First-principles data

formula & space group & method & remark & ΔE_mix vs. P4/mcc BaO10 and P4/mcc SrO10 [meV per atom] \\
\hline
BaSrO20 & P422 & MACE-MPA-0 (machine-learned potential) & doubtful: it includes the strain energy of another functional's geometry & 2.087 \\